formula; system; method; remark; mean BEC of Li [e]; mean BEC of Hf [e]; mean BEC of Zr [e]; mean BEC of O [e]
tetragonal (P42/nmc) Hf0.5Zr0.5O2 with Li on 6.25% of the cation sites and compensating vacancies on 4.69% of the O sites; stress-free, one quasi-random Hf15Zr15Li2O61 cell; r2SCAN+rVV10; "the tetragonal cell is distorted, and is tetragonal only on average; the cell is held, and may deform if free; nearer to cubic than to tetragonal"; 1.16; 5.24; 5.35; -2.64